compound  system  functional  remark  result
W(CO)6/cubic TaN(100) adsorption system (bare surface, distorted)  undissociated, 0.65 molecules/nm²  r2SCAN+rVV10  a lower magnetic state wasn't used; the thin slab distorts; the surface is metastable, as it has a lower form  net Bader charge on the adsorbate -2.51 e; work function change on adsorption 0.90 eV
CCN* on Al-terminated RuAl(100)  -  rev-vdW-DF2  -  net Bader charge on the adsorbate -2.16 e; work function change on adsorption (one adsorbate per 1.07 nm²) 0.77 eV; highest harmonic wavenumber of the adsorbate 1881 cm-1
tBuOH adsorbed on bare monoclinic HfO2(-111)  undissociated, 0.76 molecules/nm²  r2SCAN+rVV10  at best metastable, as a reacted form is lower in r2SCAN+rVV10  net Bader charge on the adsorbate 0.00 e; vacuum level shift on adsorption -0.62 eV
Zn(C2H5)_ads on ruthenium (0001)  -  rev-vdW-DF2  -  net Bader charge on the adsorbate 0.20 e; work function change on adsorption (one adsorbate per 1.02 nm²) -0.20 eV; highest harmonic wavenumber of the adsorbate 3001 cm-1
Ni(PF3)2* on Si-terminated NiSi2(111)  -  rev-vdW-DF2  -  net Bader charge on the adsorbate -0.18 e; work function change on adsorption (one adsorbate per 1.15 nm²) 0.35 eV; highest harmonic wavenumber of the adsorbate 844 cm-1
Ni(CO)4 adsorbed on Al/Ni-terminated NiAl(110) precovered with 2.1 C2H5 per nm²  0.94 nm² cell  rev-vdW-DF2  an adsorbed state may be short-lived  net Bader charge on the adsorbate -0.94 e; work function change on adsorption 0.12 eV; highest harmonic wavenumber of the adsorbate 2025 cm-1
cyclic adsorbate cyclo[C(CH2CH3)(O)CHCCHCH] on a Rh(211) slab  -  rev-vdW-DF2  -  net Bader charge on the adsorbate -0.78 e; work function change on adsorption (one adsorbate per 1.07 nm²) -0.64 eV; highest harmonic wavenumber of the adsorbate 3033 cm-1
AlH3(NEtMe2) adsorbed on α-cristobalite SiO2(101) with 4.9 single silanols per nm²  undissociated, 0.61 molecules/nm²  r2SCAN+rVV10  -  net Bader charge on the adsorbate 0.12 e; vacuum level shift on adsorption -0.59 eV
HCOOH on the fully Si–H terminated 4H-SiC(0001) surface  undissociated, 1.02 molecules/nm²  r2SCAN+rVV10  -  net Bader charge on the adsorbate -0.02 e; vacuum level shift on adsorption -0.02 eV
CH2N adsorbed on Pt(111)  -  rev-vdW-DF2  -  net Bader charge on the adsorbate -0.34 e; work function change on adsorption (one adsorbate per 1.29 nm²) -0.47 eV; highest harmonic wavenumber of the adsorbate 3099 cm-1
MoO(NH3)(OH)/β-Mo2N(001) (mixed Mo/N termination)  -  rev-vdW-DF2  -  net Bader charge on the adsorbate -0.53 e; work function change on adsorption (one adsorbate per 1.08 nm²) -1.22 eV; highest harmonic wavenumber of the adsorbate 3614 cm-1
Hf(NH3)Br3/HfN(100) with mixed Hf/N termination  -  rev-vdW-DF2  the program warned about an electronic state  net Bader charge on the adsorbate -0.51 e; work function change on adsorption (one adsorbate per 1.03 nm²) -0.12 eV; highest harmonic wavenumber of the adsorbate 3433 cm-1